First-principles data

Calculations on CsCl-type InN with r2SCAN yield a net magnetic moment of 0.07 μB per atom.
With r2SCAN+U, we obtain for CrK2Cl4 in Cmce (remark: the magnetic order is undecided) a largest atomic moment of 3.46 μB, a magnetisation of 0.24 T and a lead of parallel spins over the best other order of 0.0 meV per magnetic atom.
With PBEsol+DMFT at 600 K, paramagnetic, we obtain for Fe2MgTeCl4 in C2 (double counting: following, kelvin: 600) a paramagnet's gap by DMFT of 1.8 eV, a paramagnet's largest lasting local moment along one axis by DMFT of 3.8 μB and a largest instantaneous local moment along one axis by DMFT of 3.84 μB.
With r2SCAN, we obtain for GaV3N in Cmcm (no spin) a density of 6.68 g/cm³, a cohesive energy of 5.10 eV/atom and a states at Fermi level of 0.676 per eV per atom.